Calculated properties

At the r²SCAN level, Y2AgAu (P4/mmm) shows a wavelength (dip in reflectance) of 440 nm and a reflectance (dip in reflectance) of 25 %.